At the ωB97M-V/C-PCM//B3LYP-D4 level, aqueous-phase Si–N bond scission in the SiCN cluster model Si(CH3)(NH2)2-NHSiH3 by HF in the presence of H3PO4 (3 additional explicit water molecules, 1 M preassociated etchant, associative pathway) (remark: this method missed its lab check; probably overstates the barrier, as another protonated group would leave first; another of the molecules may react from a side branch more easily; ωB97M-V's Si-N barriers are far below those from measured etch rates) shows a Gibbs energy of activation at 25 °C taken as the largest increase from the reactants or any preceding minimum of 51.0 kJ/mol and a log10 k (Eyring, per bond, k in s⁻¹, 25 °C, 1 M preassociated etchant) of 3.9.
At the r²SCAN-D4/SMD//B3LYP-D4 level, the H2O2-induced oxidation in water of the Si–Ge linkage in a Si(OH)3–Ge(GeH3)3 cluster representing SiGe (3 additional explicit water molecules, 1 M etchant, stepwise oxidation) (remark: this method missed its lab check; ωB97M-V's barriers for Ge and SiGe are far above those from measured etch rates) shows a Gibbs energy of activation at 25 °C taken as the largest increase from the reactants or any preceding minimum of 56.2 kJ/mol and a log10 of the reaction rate per bond in 1/s from the Eyring equation at 25 °C with 1 M etchant of 2.9.
According to ωB97M-V/C-PCM//B3LYP-D4, the Ga-O bond-breaking step in the aqueous HF etching of In, Ga, Zn or Sn oxide (e.g. IGZO or ITO, modeled by the Ga(OH)2(H2O)-OSn(OH)3 cluster) (microsolvated by 3 extra waters, 1 mol/L etchant, metal binds the entering ligand first) (remark: this method missed its lab check; the metal has fewer neighbors than in many solids, so may react far more easily than its film; the metal may hold too few waters; ωB97M-V's barriers on metals are below measured ones; forms with a further bridge, which can be much lower, were left out) has a Gibbs energy of activation at 25 °C taken as the largest increase from the reactants or any preceding minimum of 34.7 kJ/mol and a log10 of the reaction rate per bond in 1/s from the Eyring equation at 25 °C with 1 M etchant of 6.7.
At the ωB97M-V/C-PCM//B3LYP-D4 level, the H2O2-induced oxidation in water of the Ga–As linkage in a Ga(OH)2(H2O)–AsH2 cluster representing GaAs (6 additional explicit water molecules, 1 M etchant, stepwise oxidation) (remark: this method missed its lab check; probably too high, as this functional overestimates saddles with a long O-O bond; the metal has fewer neighbors than in many solids, so may react far more easily than its film; the metal may hold too few waters; ωB97M-V's barriers on metals are below measured ones) shows a Gibbs energy of activation at 25 °C taken as the largest increase from the reactants or any preceding minimum of 115.8 kJ/mol and a log10 of the reaction rate per bond in 1/s from the Eyring equation at 25 °C with 1 M etchant of -7.5.
According to LC-ωPBE-D3(BJ)/SMD//B3LYP-D4, wet-chemical Si-Ge bond oxidation in SiGe (Si(GeH3)3-GeH3 cluster) by aqueous H2O2 containing HF (concerted oxidation pathway, 3 extra explicit waters, 1 mol L⁻¹ pre-associated etchant) (remark: this method missed its lab check; ωB97M-V's barriers for Ge and SiGe are far above those from measured etch rates) has a Gibbs energy of activation at 25 °C taken as the largest increase from the reactants or any preceding minimum of 172.2 kJ/mol and a log10 k (Eyring, per bond, k in s⁻¹, 25 °C, 1 M preassociated etchant) of -17.4.
According to ωB97M-V/C-PCM//B3LYP-D4, wet-chemical scission of the organosilicate low-k model compound Si(OSiH3)2(OH)–CH3 at its Si–C bond by two molecules of HF in aqueous medium (3 extra explicit H2O, [preassociated etchant] = 1 M, associative alternative to the lowest-energy path found) (remark: this method missed its lab check) has a Gibbs energy of activation at 25 °C taken as the largest increase from the reactants or any preceding minimum of 187.4 kJ/mol.
At the LC-ωPBE-D3(BJ)/SMD//B3LYP-D4 level, the aqueous cleavage of the Si-O bond of Si(OH)3-OSi(OSiH3)3 (a cluster model of SiO2) by acid hydrolysis with H3O⁺ (3 further explicit waters, etchant at 1 mol/L, associative path) (remark: this method missed its lab check; probably too high, as the hydronium must stay beside the bond) shows a Gibbs energy of activation at 25 °C taken as the largest increase from the reactants or any preceding minimum of 87.4 kJ/mol and a log10 of the reaction rate per bond in 1/s from the Eyring equation at 25 °C with 1 M etchant of -2.5.
According to r²SCAN-D4/SMD//B3LYP-D4, HCl-induced splitting of Al(NH2)2(NH3)-NHAl(NH2)2(NH3) (AlN model cluster) at its Al–N bond under aqueous conditions (adduct-free direct pathway, 1 M etchant as a preformed complex, 3 added explicit waters) (remark: this method missed its lab check; the metal has fewer neighbors than in many solids, so may react far more easily than its film; the metal may hold too few waters; ωB97M-V's barriers on metals are below measured ones; forms with a further bridge, which can be much lower, were left out) has a Gibbs energy of activation at 25 °C taken as the largest increase from the reactants or any preceding minimum of 103.7 kJ/mol and a log10 k (Eyring, per bond, k in s⁻¹, 25 °C, 1 M preassociated etchant) of -5.4.
At the ωB97M-V/C-PCM//B3LYP-D4 level, Si-O bond breaking by acid hydrolysis (H3O⁺, aqueous) in the Si(OSiH3)(OH)2-OSiH3 cluster model of SiO2 (with 4 extra explicit water molecules and 1 M etchant, via an associative route) (remark: this method missed its lab check; probably too high, as the hydronium must stay beside the bond) shows a Gibbs energy of activation at 25 °C taken as the largest increase from the reactants or any preceding minimum of 80.5 kJ/mol and a log10 of the reaction rate per bond in 1/s from the Eyring equation at 25 °C with 1 M etchant of -1.3.
At the LC-ωPBE-D3(BJ)/SMD//B3LYP-D4 level, the aqueous cleavage of the Si-Ge bond of Si(SiH3)2(OH)-GeH3 (a cluster model of SiGe) by HF2⁻ (3 further explicit waters, etchant at 1 mol/L, associative path) (remark: this method missed its lab check; ωB97M-V's barriers for Ge and SiGe are far above those from measured etch rates) shows a Gibbs energy of activation at 25 °C taken as the largest increase from the reactants or any preceding minimum of 67.4 kJ/mol and a log10 of the reaction rate per bond in 1/s from the Eyring equation at 25 °C with 1 M etchant of 1.0.
According to LC-ωPBE-D3(BJ)/SMD//B3LYP-D4, the aqueous cleavage of the Si-N bond of SiF3-N(SiH3)2 (a cluster model of silicon nitride) by F⁻ (1 further explicit water, etchant at 1 mol/L, an alternative to the lowest path found, associative path) (remark: this method missed its lab check; rough, as a constrained structure stands in for a saddle; with so few waters the barrier may be far off; ωB97M-V's Si-N barriers are far below those from measured etch rates) has a Gibbs energy of activation at 25 °C taken as the largest increase from the reactants or any preceding minimum of 70.1 kJ/mol.
According to ωB97M-V/SMD//B3LYP-D4, HF-induced splitting of YCl2(H2O)-OY(OH)2(H2O) (Y2O3 model cluster) at its Y–O bond under aqueous conditions (microsolvated by 3 extra waters, 1 mol/L etchant, metal binds the entering ligand first) (remark: this method missed its lab check; another path, with a much lower barrier, may be taken instead; the metal has fewer neighbors than in many solids, so may react far more easily than its film; the metal may hold too few waters; ωB97M-V's barriers on metals are below measured ones; forms with a further bridge, which can be much lower, were left out) has a Gibbs energy of activation at 25 °C taken as the largest increase from the reactants or any preceding minimum of 54.7 kJ/mol and a log10 of the reaction rate per bond in 1/s from the Eyring equation at 25 °C with 1 M etchant of 3.2.
According to DLPNO-CCSD(T)/CBS//B3LYP-D4 plus ωB97M-V/SMD solvation, the aqueous cleavage of the Si-O bond of Si(OH)3-OH by water (4 further explicit waters, in pure water, an alternative to the lowest path found, associative path) (remark: this method missed its lab check) has a Gibbs energy of activation at 25 °C taken as the largest increase from the reactants or any preceding minimum of 98.9 kJ/mol.
According to ωB97M-V/SMD//B3LYP-D4, the aqueous cleavage of the Si-O bond of Si(OSiH3)(OH)2-OSiH3 (a cluster model of SiO2) by water (1 further explicit water, in pure water, associative path) (remark: this method missed its lab check) has a Gibbs energy of activation at 25 °C taken as the largest increase from the reactants or any preceding minimum of 112.3 kJ/mol and a log10(k_Eyring/s⁻¹) per bond at 25 °C in pure water of -6.9.
According to DLPNO-CCSD(T)/CBS//B3LYP-D4 plus ωB97M-V/SMD solvation, the rupture of the Si–N linkage upon HF2⁻ attack on Si(OH)3–NH2 (a molecular model of silicon nitride) in aqueous media (1 M etchant, no further explicit water, associative pathway, an alternative to the lowest one found) (remark: this method missed its lab check; with so few waters the barrier may be far off; ωB97M-V's Si-N barriers are far below those from measured etch rates) has a Gibbs energy of activation at 25 °C taken as the largest increase from the reactants or any preceding minimum of 62.3 kJ/mol.
According to PBE0-D3(BJ)/SMD//B3LYP-D4, HF2⁻-mediated Ge–O bond scission in the GeO2 model cluster GeF3-OGe(OH)3 in water (with 3 extra explicit water molecules and 1 M etchant, via an associative route) (remark: this method missed its lab check) has a ΔG‡ at 25 °C (maximum rise in G from the reactants or any prior on- or off-path minimum) of 44.9 kJ/mol and a log10 of the reaction rate per bond in 1/s from the Eyring equation at 25 °C with 1 M etchant of 4.9.
According to PBE0-D3(BJ)/SMD//B3LYP-D4, Si-Ge bond oxidation in an aqueous medium with HO2⁻ as the oxidant (SiGe represented by a Si(GeH3)(OH)2-GeH3 cluster) (multi-step oxidation in 1 M etchant, no added explicit water molecules) (remark: this method missed its lab check; with so few waters the barrier may be far off; ωB97M-V's barriers for Ge and SiGe are far above those from measured etch rates) has a Gibbs energy of activation at 25 °C taken as the largest increase from the reactants or any preceding minimum of 39.2 kJ/mol and a log10 of the reaction rate per bond in 1/s from the Eyring equation at 25 °C with 1 M etchant of 5.9.
At the DLPNO-CCSD(T)/CBS//B3LYP-D4 plus ωB97M-V/SMD solvation level, aq. ClO⁻ oxidation of SiH2F-SiH3 (Si-Si bond, Si cluster model) (explicit solvation by 3 extra H2O, etchant conc. 1 M, nonconcerted oxidation, alternate mechanism to the lowest found) (remark: this method missed its lab check; only the oxidant's O transfer was searched, and its Cl transfer may be much faster) shows a Gibbs energy of activation at 25 °C taken as the largest increase from the reactants or any preceding minimum of 50.3 kJ/mol.
According to LC-ωPBE-D3(BJ)/SMD//B3LYP-D4, Ge(OH)3-OSiH3 + F⁻(aq) (Ge–O cleavage, SiGe oxide cluster model) (with 1 more explicit water and 1 M etchant, adduct-forming associative path) (remark: this method missed its lab check; with so few waters the barrier may be far off) has a Gibbs energy of activation at 25 °C taken as the largest increase from the reactants or any preceding minimum of 61.2 kJ/mol and a log10 of the reaction rate per bond in 1/s from the Eyring equation at 25 °C with 1 M etchant of 2.1.
According to r²SCAN-D4/SMD//B3LYP-D4, SiH3-SiH3 + H2O in water, Si-Si bond cleavage (cluster model of silicon) (model with 2 extra explicit waters, reacting directly in pure water without forming an adduct) (remark: this method missed its lab check) has a Gibbs energy of activation at 25 °C taken as the largest increase from the reactants or any preceding minimum of 138.5 kJ/mol and a log10(k_Eyring/s⁻¹) per bond at 25 °C in pure water of -11.5.
According to ωB97M-V/SMD//B3LYP-D4, the wet-etch step in which H3PO4 and H3O⁺ in water jointly break the Si-O bond of the SiO2 cluster model Si(OH)3-OSi(OH)3 (3 extra explicit H2O, [preassociated etchant] = 1 M, associative alternative to the lowest-energy path found) (remark: this method missed its lab check) has a Gibbs energy of activation at 25 °C taken as the largest increase from the reactants or any preceding minimum of 76.5 kJ/mol.
According to LC-ωPBE-D3(BJ)/SMD//B3LYP-D4, the Si-Si bond of SiF2-Si on an edge of an H-terminated ten-atom silicon cluster (a (100) surface model), oxidized by H2O2 in the presence of HCl in water (3 extra explicit H2O, preassociated etchant at 1 mol/L, multistep oxidation) (remark: this method missed its lab check) has a Gibbs energy of activation at 25 °C taken as the largest increase from the reactants or any preceding minimum of 85.9 kJ/mol and a log10 k (Eyring, per bond, k in s⁻¹, 25 °C, 1 M preassociated etchant) of -2.3.
At the ωB97M-V/SMD//B3LYP-D4 level, the cleavage of the Si–Br bond by water, assisted by H3PO4, in the Si(SiH3)3–Br cluster model of halogen-etched silicon in aqueous solution (with 3 extra explicit water molecules and 1 M etchant, via an associative route) (remark: this method missed its lab check; another of the molecules may react from a side branch more easily; rough, as its top isn't a saddle) shows a Gibbs energy of activation at 25 °C taken as the largest increase from the reactants or any preceding minimum of 33.4 kJ/mol, a log10 of the reaction rate per bond in 1/s from the Eyring equation at 25 °C with 1 M etchant of 6.9 and a log_10 of the second-order transition-state theory rate constant per bond in M⁻¹ s⁻¹ (25 °C, dilute limit) of 6.9.
At the r²SCAN-D4/SMD//B3LYP-D4 level, hydrolysis of the In–O bond in the In2O3 cluster model In(OH)F(H2O)-OIn(OH)2(H2O) by H2O in aqueous solution (+3 explicit H2O, pure H2O, hydrolysis) (remark: this method missed its lab check; the metal has fewer neighbors than in many solids, so may react far more easily than its film; the metal may hold too few waters; ωB97M-V's barriers on metals are below measured ones; forms with a further bridge, which can be much lower, were left out) shows a Gibbs energy of activation at 25 °C taken as the largest increase from the reactants or any preceding minimum of 33.1 kJ/mol and a log10(k_Eyring/s⁻¹) per bond at 25 °C in pure water of 7.0.
According to PBE0-D3(BJ)/SMD//B3LYP-D4, borosilicate glass B-O scission by HF (aqueous, cluster model B(OH)2-OSi(OH)3) (with 2 extra explicit water molecules and 1 M etchant, via an associative route) (remark: this method missed its lab check) has a Gibbs energy of activation at 25 °C taken as the largest increase from the reactants or any preceding minimum of 57.6 kJ/mol and a log10 of the reaction rate per bond in 1/s from the Eyring equation at 25 °C with 1 M etchant of 2.7.
At the ωB97M-V/SMD//B3LYP-D4 level, F⁻-promoted Si–O bond hydrolysis of the SiO2 cluster model Si(OSiH3)3-OH in water (extra explicit waters: 3, etchant: 1 M, mechanism: associative, path: alternative to the lowest found) (remark: this method missed its lab check) shows a Gibbs energy of activation at 25 °C taken as the largest increase from the reactants or any preceding minimum of 75.4 kJ/mol.
According to PBE0-D3(BJ)/SMD//B3LYP-D4, Br2 oxidation of the Ge–Ge linkage of GeH2(GeH3)-GeH3 (a molecular model of germanium) in water (one-step oxidation, [etchant] = 1 M, 3 extra explicit H2O) (remark: this method missed its lab check; ωB97M-V's barriers for Ge and SiGe are far above those from measured etch rates) has a Gibbs energy of activation at 25 °C taken as the largest increase from the reactants or any preceding minimum of 69.9 kJ/mol and a log10 of the reaction rate per bond in 1/s from the Eyring equation at 25 °C with 1 M etchant of 0.6.
At the PBE0-D3(BJ)/SMD//B3LYP-D4 level, the aqueous cleavage of the Si-O bond of Si(CH2CH2CF3)(CH3)2-OSiH3 (a cluster model of a silylated oxide or low-k film) by HF2⁻ (3 further explicit waters, etchant at 1 mol/L, associative path) (remark: this method missed its lab check) shows a Gibbs energy of activation at 25 °C taken as the largest increase from the reactants or any preceding minimum of 93.3 kJ/mol and a log10 of the reaction rate per bond in 1/s from the Eyring equation at 25 °C with 1 M etchant of -3.6.
At the ωB97M-V/C-PCM//B3LYP-D4 level, the aqueous cleavage of the Si-H bond of Si-H on the dimer of a nine-atom cage cut from Si(100) and capped with H (a cluster model of silicon) by F⁻ with NH4⁺ (3 more explicit waters, c(etchant) = 1 mol/L, etchant preassembled, direct reaction with no adduct, alternative to the lowest route found) (remark: this method missed its lab check) shows a Gibbs energy of activation at 25 °C taken as the largest increase from the reactants or any preceding minimum of 132.9 kJ/mol.
At the LC-ωPBE-D3(BJ)/SMD//B3LYP-D4 level, the aqueous cleavage of the Si-N bond of Si(NH2)(OH)2-NH2 (a cluster model of silicon nitride) by HO2⁻ (keeping its O-O bond) (3 further explicit waters, etchant at 1 mol/L, associative path) (remark: this method missed its lab check; ωB97M-V's Si-N barriers are far below those from measured etch rates) shows a Gibbs energy of activation at 25 °C taken as the largest increase from the reactants or any preceding minimum of 36.1 kJ/mol and a log10 of the reaction rate per bond in 1/s from the Eyring equation at 25 °C with 1 M etchant of 6.5.
At the ωB97M-V/SMD//B3LYP-D4 level, the Si–C cleavage reaction of Si(OH)F2-CH2SiH3 (a cluster modeling SiC or SiCO) with H3PO4 in water (with 3 extra explicit water molecules and 1 M etchant, via an associative route) (remark: this method missed its lab check) shows a Gibbs energy of activation at 25 °C taken as the largest increase from the reactants or any preceding minimum of 164.0 kJ/mol, a log10 of the reaction rate per bond in 1/s from the Eyring equation at 25 °C with 1 M etchant of -15.9 and a log_10 of the second-order transition-state theory rate constant per bond in M⁻¹ s⁻¹ (25 °C, dilute limit) of -15.9.
According to r²SCAN-D4/SMD//B3LYP-D4, Y–O bond cleavage in Y(OH)2(H2O)-OY(OH)2(H2O) (a cluster model of Y2O3) by H2O2 in aqueous solution with the reagent's O–O bond left intact (microsolvated by 3 extra waters, 1 mol/L etchant, metal binds the entering ligand first) (remark: this method missed its lab check; the metal has fewer neighbors than in many solids, so may react far more easily than its film; the metal may hold too few waters; ωB97M-V's barriers on metals are below measured ones; forms with a further bridge, which can be much lower, were left out) has a ΔG‡ at 25 °C (maximum rise in G from the reactants or any prior on- or off-path minimum) of 42.8 kJ/mol and a log10 of the reaction rate per bond in 1/s from the Eyring equation at 25 °C with 1 M etchant of 5.3.